Computed values

| Formula | Symmetry | Functional | ΔHf [eV per atom] |
|---|---|---|---|
| Y2IrAgC | P4/mmm | DFT-LDA | -0.55 |